{"formula": "vacant O site near the boundary between non-crystalline Hf₀.₅Zr₀.₅O₂ and non-crystalline SiO₂", "case": "a-Hf₀.₅Zr₀.₅O₂ side, 5.6 Å from interface 1, site with 3 Zr nearest neighbors", "xc": "HSE06", "remark": "one site in one model; shallow levels aren't counted; a lower structure may be missing", "stable charge with the Fermi level at the VBM of amorphous Hf0.5Zr0.5O2 [e]": 2, "stable charge with the Fermi level at the CBM of amorphous Hf0.5Zr0.5O2 [e]": -2}